Simulation summary

Within LAK on r2SCAN geometries, an In atom (bonded to 6 O at 2.12 to 2.36 Å) in amorphous In2O3 (defect-free, quenched sample 4) (remark: such values missed their lab check, which had only other elements; a learned potential made the glass) is found to have a quadrupole coupling constant C_Q of ¹¹⁵In of 198 MHz.
The reaction Hf(OiPr)4 → C12H27HfO4* + H* (by C-H scission, with the H going to the surface's N; Hf(OiPr)4 = tetraisopropoxohafnium) on clean TiN(100) surface (cell footprint 1.78 nm², gas pressure set to 10 Pa) was studied in transition-state theory on rev-vdW-DF2//r2SCAN+rVV10 (remark: this method missed its lab check on sticking probabilities), where its log10 of the first-order rate constant for reaction of the adsorbed species, in s⁻¹, at 250 °C equals 1.2.
Within optB88-vdW//r2SCAN+rVV10, the reaction MoCl5 → MoCl4* + Cl* at a full inhibitor layer of iodoethane (bound by EtI + H* → C2H5* + HI; 4.5 per nm²), less one molecule per cell, on amorphous Al2O3 surface with an OH density of 7.2 nm⁻² (surface cell area 1.11 nm²) (remark: not checked against measurements; a product has no bond to the surface, and might desorb; a surface atom is drawn up, over an unknown barrier; one patch of a glass that a learned potential made; other bonds change too; the slab has a lower form) is found to have a ΔE, separated reactants → adsorbed products of -1.87 eV.
A C atom (bonded to 3 H and C; one of 2 alike) of intact adsorbed acetone on Ir(111), with a quarter layer of O in fcc hollows (2×2) (coverage 0.98 per nm²) was studied in PBEsol ΔSCF on r2SCAN+rVV10 geometries, where its C 1s binding energy (referenced to the Fermi level, calibrated to one measured line) equals 284.68 eV.
dissociative attachment of an electron to an isolated Cu(OAc) molecule yielding OAc⁻ and atomic Cu was studied in CCSD(T)//ωB97X-D3(BJ) (remark: not checked against measurements), where its thermochemical reaction threshold ΔE(0 K) equals 0.44 eV.
Within r2SCAN + Kubo-Greenwood on PBEsol geometries, Mo72N18O10 with an amorphous structure (quenched from the liquid, stationary atoms) (remark: this method missed its lab check on glasses; a learned potential made the glass) is found to have a residual (temperature-independent) part of the resistivity of 156 uOhm cm.
The reaction Co* + CH3CN(g) → Co(CH3CN)* at a top Co atom (originally bonded to 5 Cl) on CoCl2 (10-14) (1.49 nm² supercell) was studied in r2SCAN+rVV10 (remark: not checked against measurements), where its ligand-uptake reaction energy equals -0.83 eV.
The reaction O-HfI3* + H2S → O-HfI2(SH)* + HI (co-reactant's ligand exchange; following O-H* + HfI4 → O-HfI3* + HI; the grafted Hf is bonded to one O and one OH of the surface) on low-cristobalite SiO2(101) with 4.9 single silanol groups per square nanometre (1.63 nm² supercell) was studied in rev-vdW-DF2//r2SCAN+rVV10 (remark: r2SCAN+rVV10 missed its lab check on barriers), where its surface reaction barrier from the adsorbed reactant, E_act equals 0.87 eV, its transition-state energy relative to the separated reactants equals 0.35 eV, its reverse reaction barrier relative to the adsorbed product state equals 0.17 eV and its energetic span of the reaction path, desorption included (largest rise from any state to a later one) equals 1.00 eV.
Within ωB97M-V/SMD//B3LYP-D4, the aqueous oxidation of the Ge-Ge bond of GeF3-GeH3 (a cluster model of germanium) by peracetic acid (3 further explicit waters, etchant at 1 mol/L, multistep oxidation) (remark: this method missed its lab check; no saddle was found, so a constrained structure stands in for it) is found to have an electronic energy of TS3 (Ge–O bond formation) relative to separated reactants of -40.5 kJ mol⁻¹.
Within LC-ωPBE-D3(BJ)/SMD//B3LYP-D4, Ga-As bond oxidation by H2O2 + H3O⁺ (aqueous, Ga(OH)2(H2O)-AsH2 cluster as a model for GaAs) (3 additional explicit water molecules, 1 M preassociated etchant, stepwise oxidation) (remark: this method missed its lab check; in ωB97M-V/SMD it lies below a neighboring minimum, so is no barrier from that side; includes the metal's uptake of water; the metal may hold too few waters) is found to have a G(TS2, 2 H transfers) − G(separated reactants) at 25 °C of -298.0 kJ mol⁻¹.
Ru_Ga in wurtzite gallium mononitride (P63mc) was studied in r2SCAN with HSE06 band edges (remark: a charge may not be stable; a further charge may be stable), where its maximum stable charge state equals 3 e.
the gas-phase dissociation IrMeCl → IrMe + Cl was studied in PBE0-D3(BJ)//ωB97X-D3(BJ) (remark: not checked against measurements; a ground state's spin is unsure), where its dissociation energy at 0 K equals 3.41 eV.
Within B3LYP-D4/C-PCM, the first transition state in the aqueous cleavage of the B-N bond of B(OH)2-NHSiH3 (a cluster model of SiBN) by F⁻ (3 further explicit waters, etchant at 1 mol/L, associative path; at this point: B-F forms) is found to have a distance between the central B and the leaving N of 1.469 Å, an absolute value of the imaginary frequency of 234 1/cm, an incipient B–F bond length of 1.896 Å and an angle between the forming bond and the leaving-group bond of 103 °.
the gas-phase dissociation HfCl3(SMe)⁺ → HfCl2(SMe) + Cl⁺ was studied in ωB97M-V//ωB97X-D3(BJ) (remark: not checked against measurements), where its dissociation energy (T = 0 K) equals 9.08 eV.
gaseous [(NbCl5)2]⁻ (doublet, anion of: niobium pentachloride dimer) was studied in ωB97X-D3(BJ), where its minimum Hirshfeld charge on a single Nb atom equals 0.53 e, its most positive Hirshfeld charge on a single Nb atom equals 0.70 e, its minimum Hirshfeld charge on a single Cl atom equals -0.29 e, its most positive Hirshfeld charge on a single Cl atom equals -0.17 e, its lowest spin population on an individual niobium atom from Hirshfeld analysis equals 0.01 and its most positive spin population of an individual niobium atom from Hirshfeld analysis equals 0.80.
Within r2SCAN+rVV10 on rev-vdW-DF2 geometries, an ordered monolayer of the sulfonic acid C12H26O3S (R-SO3H → RSO3* + ½ H2, R = dodecyl) on pristine Co(0001) (packing density 4.76 molecules/nm², 1 per supercell) (remark: not checked against measurements) is found to have a ΔE_rxn per molecule (vs uncoated surface + gas, negative if favourable) of -2.33 eV and a bare-surface work function Φ0 of 5.12 eV.
Within PBE0-D3(BJ)//ωB97X-D3(BJ), gaseous TaCl(NMe2) (name: chloro(dimethylamido)tantalum) (remark: a ground state's spin is unsure) is found to have a relative electronic energy of the quartet state (doublet = 0) of -0.08 eV.
Within r²SCAN, an O atom (bonded to 1 In and 2 Ga; 3.65 Å from the defect) at interstitial H (charge +1; as a hydroxyl; nearest metals Ga at 2.5 Å, In at 2.6 Å, Zn at 2.7 Å, Ga at 2.9 Å and Ga at 3.3 Å) in amorphous phase of In-Ga-Zn-O with 1:3:2 cation stoichiometry (remark: such values missed their lab check; a learned potential made the glass) is found to have a nuclear quadrupole coupling constant C_Q of ¹⁷O of 4.60 MHz and a quadrupolar asymmetry parameter ηQ of 0.71.
dissociative attachment (e + SiN → Si⁻ + N, gas phase) (parent molecule: silicon mononitride) was studied in r2SCAN-D4//ωB97X-D3(BJ) (remark: not checked against measurements), where its thermochemical reaction threshold ΔE(0 K) equals 3.00 eV.
Within LAK on r2SCAN geometries, an O atom (bonded to 1 Ga and 2 Zn; 3.10 Å from the defect) at an O vacancy holding one H (charge +1; as H on metal; the missing O was bonded to 2 In and 2 Zn; nearest metals Zn at 1.8 Å, Zn at 1.9 Å, In at 2.0 Å, In at 2.6 Å and In at 3.7 Å) in amorphous In-Ga-Zn oxide (In:Ga:Zn = 4:2:3) (remark: such values missed their lab check; a learned potential made the glass) is found to have a nuclear quadrupole coupling constant C_Q of ¹⁷O of 4.62 MHz.
Within LAK on r2SCAN geometries, a Zn atom (bonded to 5 O at 1.91 to 2.49 Å) in InGaZnO4 (amorphous, quench rate = 3 K/ps) (sample 5, generated by quenching, no defect introduced) (remark: such values missed their lab check; a learned potential made the glass) is found to have an electric quadrupole interaction constant C_Q(⁶⁷Zn) of 24.8 MHz.
CH3C(CH3)NC(CH3)O adsorbed on the Cu(111) surface was studied in detailed balance with unit sticking on rev-vdW-DF2 (remark: this method missed its lab check on binding energies), where its log10(k_des/s⁻¹) at 200 °C equals 11.4, its log10(k_des/s⁻¹) at 300 °C equals 12.8 and its log10(k_des/s⁻¹) at 400 °C equals 13.8.
Within RPBE//rev-vdW-DF2, the reaction SiH3N(CH3)2* → SiH2N(CH3)2* + H* on Si-terminated tetragonal MoSi2(112) precovered with 12.1 O per nm² (1.24 nm² cell) (remark: the surface itself rearranges; the layer has a lower arrangement that the search missed; may include a further rebuilding of the surface) is found to have an ETS − EIS, with the adsorbed reactant as initial state of 1.07 eV.
A nearest-neighbor F_i–F_C pair in 4H-carborundum (4H polytype, charge +1, spin 1/2, on the quasi-cubic site of C, about C1 symmetry, nucleus: Si with 4 C at 1.89 to 1.91 Å, 3.26 Å from the atom with the most spin) was studied in DD-PBE0 on HSE06 geometries (remark: probably depends on the cell's size), where its net spin within the atom's Voronoi cell equals 0.017 electrons.
Vacancy-mediated Li diffusion in copper dialuminide (I4/mcm) (on the Al sublattice, in a pair with one Al vacancy) was studied in optB86b-vdW on r2SCAN geometries (remark: not checked against measurements; an upper bound; activation energies built on it missed their lab check), where its in-plane migration barrier, (110) plane equals 0.97 eV, its upper bound on the 3D migration barrier equals 1.33 eV and its peak energy of the highest impurity–vacancy exchange step, measured from the most strongly bound impurity–vacancy pair equals 0.63 eV.
gaseous PH2(SMe) (name: (methanethiolato)phosphine) was studied in binary-encounter-Bethe (BEB) theory on Hartree-Fock orbitals with an ωB97M-V threshold (remark: not checked against measurements), where its electron-impact ionisation rate coefficient for Maxwellian electrons at kT = 2 eV equals 4.4e-16 m³/s, its electron-impact ionisation rate coefficient for Maxwellian electrons at kT = 3 eV equals 3.2e-15 m³/s, its electron-impact ionisation rate coefficient for Maxwellian electrons at kT = 5 eV equals 1.8e-14 m³/s and its electron-impact ionisation rate coefficient for Maxwellian electrons at kT = 10 eV equals 8.6e-14 m³/s.
Within ωB97M-V//ωB97X-D3(BJ), the dissociation of gaseous FeCl2(CO)2⁻ into FeCl2(CO)⁻ and CO (remark: not checked against measurements) is found to have a dissociation energy (T = 0 K) of 0.59 eV.
Within DD-r2SCAN, Ru_Zr in m-zirconium(IV) oxide (total magnetic moment 1 μB for q = -3 and 0 μB for q = -4, metastable configuration at q = -4) (remark: one charge is never the lowest (negative U); it has rearranged away from the named sites; such values missed their lab check) is found to have a reorganisation energy λ for q = -3, starting at the q = -4 equilibrium geometry of 0.96 eV, a Huang–Rhys factor on the q = -3 potential energy surface, starting from the q = -4 structure of 35, a ħΩ (charge -3, -3/-4 configuration coordinate) of 21 meV, a reorganisation energy λ for q = -4, starting at the q = -3 equilibrium geometry of 0.95 eV, a Huang–Rhys factor on the q = -4 potential energy surface, starting from the q = -3 structure of 31 and a ħΩ (charge -4, -3/-4 configuration coordinate) of 25 meV.
Within DD-RSH-CAM, Si_O in YAG (yttrium aluminium garnet) (remark: the host's gap may be too wide) is found to have an ε(+2/+4) − Ev of 5.13 eV, an Ec − ε(+2/+4) of 2.96 eV, an ε(0/+2) − Ev of 5.84 eV, an Ec − ε(0/+2) of 2.25 eV, an ε(−2/0) − Ev of 6.37 eV and an Ec − ε(−2/0) of 1.71 eV.
Within r2SCAN + T-matrix and Boltzmann transport, Y_B in cubic boron monoarsenide (F-43m) (neutral, Y relaxed off-center, resembling a vacancy-interstitial pair) (remark: this method missed its lab check) is found to have a critical defect concentration for a 10% drop in κL at 300 K of 2.9e+17 cm^-3 and a critical defect concentration for a 50% drop in κL at 300 K of 2.9e+18 cm^-3.
AlHMe2 adsorbed on Si(100)-(2×1), with one OH and one H on each dimer, and every OH on the same side of the row (0.85 intact molecules per nm²) was studied in RPBE-D3//r2SCAN+rVV10 (remark: not checked against measurements; counts from the monomer, though the vapour can be largely dimers), where its Ead (negative values indicate attraction to the surface) equals -1.17 eV.
C_Si in WSi2(112) (tetragonal phase, Si termination, depth 4.4 Å) was studied in rev-vdW-DF2, where its height of the carbon atom over the uppermost atoms of the pristine surface equals -4.82 Å, its distance of C from the ideal lattice position equals 0.71 Å, its d_min(C–Si) equals 2.04 Å, its d_min(C–W) equals 2.22 Å, its net Bader charge of C equals -1.29 e and its maximum atomic displacement d_max in the host equals 0.27 Å.